Calculations on MnPdF4 (space group P21/c) with r2SCAN+U yield a total magnetic moment per atom of 0.50 μ_B/atom.
With DFT-PBE, we obtain for KMgGeSe3 (space group Cm) a total magnetic moment per atom of 0.00 μ_B/atom.
With PBE+U, we obtain for AlNi2LiO4 (space group Cmmm) a total magnetic moment per atom of 0.00 μ_B/atom.
With r2SCAN+rVV10, we obtain for MnVSb2 (space group P-3m1) a total magnetic moment per atom of 0.20 μ_B/atom.
With r2SCAN+rVV10, we obtain for ordered Cs0.5K0.5VCl3 (space group P63/mmc) a total magnetic moment per atom of 0.00 μ_B/atom.
With DFT-r2SCAN, we obtain for SnNa2S3 (space group C2/m) a total magnetic moment per atom of 0.00 μ_B/atom.
With r2SCAN+U, we obtain for WCrMn2O6 (space group P1) a total magnetic moment per atom of 0.60 μ_B/atom.
Calculations on TaTiSr2O6 (space group I4/m) with DFT-r2SCAN yield a total magnetic moment per atom of 0.00 μ_B/atom.
With DFT-r2SCAN, we obtain for Ga4Fe6Mo2Sc (space group Immm) a total magnetic moment per atom of 0.00 μ_B/atom.
Calculations on Sn7Pt7Ta3Hf3 (space group R3) with DFT-PBE yield a total magnetic moment per atom of 0.00 μ_B/atom.
With DFT-r2SCAN, we obtain for AuNaAs (space group P63/mmc) a total magnetic moment per atom of 0.00 μ_B/atom.
With DFT-r2SCAN, we obtain for RbPO3 (space group Pnma) a total magnetic moment per atom of 0.00 μ_B/atom.